Crystal & Space group & Case & Theory & Remark & Surface formation energy [J m⁻²] \\
\hline
intermetallic RuAl$_{2}$ & #139 & (110)-oriented surface, 17.8 Å film & DFT (PBEsol) & doubtful: it includes the strain energy of another functional's geometry & 1.97 \\